Simulation summary

According to HSE06, ZnPb3S3Se (No. 38) has a cell volume per atom of 25.1 Å3/atom.
According to GGA-PBEsol, RuNi5 (Pmmn) has a cell volume per atom of 10.9 Å3/atom.